Simulation summary

| crystal | symmetry | system | method | remark | result |
|---|---|---|---|---|---|
| m-hafnium oxide | - | N-H pair (N(O)–H(i)), 3-fold Hf-coordinated O site, mean distance 2.08 Å, total magnetic moment 0 μB for q = +2 and 1 μB for q = +1 | HISS | a lower electronic state was found; one charge is never the lowest (negative U); the carrier changes its orbital on the way; one vibration describes it poorly; such barriers missed their lab check, and real ones can be far lower | E_b (Marcus), electron capture, q = +2 0.01 eV |
| yttrium monosilicide (YSi) | Cmcm, #63 | Y-site vacancy (V(Y)) | PBEsol + defect scattering theory | not checked against measurements | average residual resistivity per at.% over crystal directions, dilute limit 54.3 μΩ cm per at.% |
| gas-phase SnF(NH2)3 fragmentation yielding SnF(NH2)2 and NH2 | - | - | CCSD(T)//ωB97X-D3(BJ) | not checked against measurements | bond dissociation energy D_0 3.19 eV |
| Y-doped wurtzite Al0.67Sc0.33N with Y on 8.33% of cation sites | - | (0001) film, -2% biaxial strain, one Al28Sc16Y4N48 SQS, single-domain | DFT (LDA) | the same calculation in r2SCAN+rVV10 missed its lab check | effective d33 of a film clamped by its substrate, along the film normal 10.19 pm/V |
| a bilayer of α-In2Se3 (fourfold side down) in AbBcA AbBcA stacking | - | sites lettered from the bottom, anions in capitals | HSE06-D3(BJ) on r²SCAN+rVV10 geometries | not checked against measurements; a layer's own planes slip at some shifts, so it may keep its form only by symmetry | potential step (top vacuum minus bottom vacuum) -2785.1 mV |
| diamond cubic silicon | Fd-3m, #227 | Hf in an interstitial position (Hf(i)), charge 0, spin 1, about C3v symmetry, nucleus: Hf with 10 Si at 2.47 to 2.82 Å, part of the defect and with the most spin | DFT-HSE06 | hardly checked against measurements for such a metal; the ground state is unsure; sensitive to the k-mesh; rough, as it's sensitive to the k-mesh; the orbital term is left out, and may be large; the isotropic part lacks core polarization | isotropic hyperfine coupling constant of ¹⁷⁷Hf -3.66 MHz; axial hyperfine constant b of hafnium-177 with A∥ = a + 2b -1.92 MHz |
| PH3 adsorbed on the clean α-MoO3(010) surface | - | undissociated, 0.77 molecules/nm² | r²SCAN+rVV10 | - | shortest interfacial P-O bond, adsorbate P to substrate O 1.52 Å; largest adsorption-induced change in P-H bond length -0.019 Å |
| clean Cu(111) | - | reaction WCl5 → WCl4* + Cl* (dissociative adsorption), lateral cell area of 0.88 nm² | r²SCAN+rVV10 | - | net charge of the reacting Cu atom from Bader analysis of the transition state 0.15 e; net charge of the reacting W atom from Bader analysis of the transition state 1.61 e; net charge of the reacting Cl atom from Bader analysis of the transition state -0.56 e |
| GaN(10-10) passivated with NH2 on Ga and H on N, one on each top-layer atom | - | reaction N-GaMe2* + H → N-GaMe* + CH4 (ligand's removal by a hydrogen atom; following N-H* + GaMe3 → N-GaMe2* + CH4; the grafted Ga is bonded to one N and one NH2 of the surface), lateral cell area of 0.99 nm² | RPBE//r²SCAN+rVV10 | not checked against measurements; a higher saddle may lie on the way; a lower path may exist; the saddle covers only part of the step; the saddle may be that of another motion | activation barrier from the adsorbed state 1.01 eV; transition state energy with respect to the isolated reactants 0.75 eV; activation energy of the reverse reaction starting from the adsorbed products 2.63 eV; energetic span δE, max(E_j − E_i) with state j after state i, desorption included 1.01 eV |
| amorphous InGaZnO4 | - | In atom (neighbours O at 2.13, 2.24, 2.27, 2.28 and 2.43 Å; nearest metal Ga at 2.98 Å; 2.12 Å from the defect) with the most spin in its sphere at an O vacancy (charge +1; the missing O was bonded to 1 In, 1 Ga and 1 Zn; nearest metals Ga at 1.8 Å, In at 2.1 Å, Zn at 2.7 Å, Zn at 3.0 Å and Ga at 3.4 Å) | DFT-r2SCAN | not checked against measurements; a learned potential made the glass; this method's Ga and In couplings were 30 to 70% too small in two measured radicals; the isotropic part lacks core polarization; this form is never the stable one in HSE06 | ¹¹⁵In isotropic hyperfine coupling constant 2506 MHz; ¹¹⁵In A-tensor principal value (smallest by absolute value) 2438 MHz; principal hyperfine parameter A_ii of ¹¹⁵In (second largest in magnitude) 2444 MHz; ¹¹⁵In A-tensor principal value (largest by absolute value) 2634 MHz |
| (110) face of molybdenum with 0.5 monolayer of atomic oxygen in a (2×1) superstructure on threefold-coordinated hollow sites | - | reaction SiMe3(NMe2) → SiMe3* + NMe2* (dissociative adsorption), lateral cell area of 1.12 nm² | RPBE//r²SCAN+rVV10 | not checked against measurements | binding energy before reaction (negative if bound) 0.90 eV; ΔE_rxn from the separated reactants to the product 0.50 eV; ΔE_rxn from the separated reactants to the product, at the most favourable site found 0.13 eV |
| carbon (C) | Fd-3m, #227 | under [110] uniaxial compressive stress | DFT-r2SCAN | - | ε_trans along [001] at ε_axial = −22.8% 2.6 %; ε_trans along [001] at ε_axial = −24% 2.5 %; ε_trans along [001] at ε_axial = −24.5% 2.6 %; ε_trans along [001] at ε_axial = −25% 2.5 %; ε_trans along [001] at ε_axial = −26% 3.0 % |